wolframite-type InVO4 [P2/c] by PBEsol → softest optical mode frequency at q = 0 (negative if unstable) 89.07 cm^-1
Nb2Ag [P4/nmm] by r²SCAN → electronic density of states near the Fermi level (within about 0.4 eV) 0.814 states/eV per atom, highest Gamma-point phonon wavenumber of the calculated cell 229.3 cm^-1
InN₂Sc [R3m] by GW (G₀W₀@HSE06) → theoretical energy gap 2.39 eV
Li₅O₅Ta [C2/m] by HSE06 → average distance from the Ta site to its 6 nearest neighbors 1.981 Å
beta-Al₂O₅Ti [Cmcm] by PBEsol+DMFT → theoretical energy gap 4.32 eV
MgCdSn2P2As2 [P1], -1.5% uniaxial strain along [100] by r²SCAN → E(ε) − E(0) 0.900 meV per atom, stress along the uniaxial loading direction (positive for tension) -0.713 GPa
kesterite-type Cu₂GeTe₄Zn, -2% uniaxial strain parallel to [100] by SevenNet-l3i5 (machine-learned potential) (remark: without LO-TO splitting) → top zone-centre optical mode 210 cm^-1
In₂S₂Te₂Zn [P1] by r²SCAN → static dielectric constant 10.7
SbS2 [C2/m] by PET-MAD-S 1.6+D3(BJ) (machine-learned potential) (remark: without LO-TO splitting) → top zone-centre optical mode 491 cm^-1
FeSe₃Ta [P2₁/m] by rVV10 (remark: not the ground state) → incompressibility 41 GPa
AlBa₂NbO₆ [Fm3̄m] by PBEsol → theoretical smallest direct gap 3.091 eV
Ge₂MoNi₂Pd [P4mm] by AM05 → electronic density of states near the Fermi level (within about 0.2 eV) 0.860 states/eV per atom